Calculated properties

HSEsol gives Ti<sub>3</sub>InN (Pm-3m) (+2.4% biaxial strain in the (111) plane, other dimensions held) a calculated electronic band gap of 0.00 eV. HISS gives CoIn<sub>6</sub> (P4/mmm) (-1% uniaxial strain along [100]) a volume per atom of 22.6 Å3/atom.